1. gaseous [MoH4]2: PBE0-D3(BJ) shortest Mo-H distance, centre to ligand 1.650 Å, maximum centre–ligand Mo–H bond distance 2.049 Å, IAO atomic charge at the Mo center 0.64 e, net Bader charge on the Mo center 1.25 e, d(M···M), M = central atom 2.388 Å
2. gaseous MoH5: PBE0-D3(BJ) shortest Mo-H distance, centre to ligand 1.643 Å, maximum centre–ligand Mo–H bond distance 1.702 Å, IAO atomic charge at the Mo center 0.65 e, net Bader charge on the Mo center 1.40 e